DFT results

formula  symmetry  method  elastic tensor component C11 [GPa]  elastic tensor component C12 [GPa]  elastic tensor component C13 [GPa]  elastic tensor component C22 [GPa]  elastic tensor component C23 [GPa]  elastic tensor component C33 [GPa]
Ti2VS6  P-1, No. 2  r2SCAN+rVV10  47.9  21.6  26.3  140  21.0  109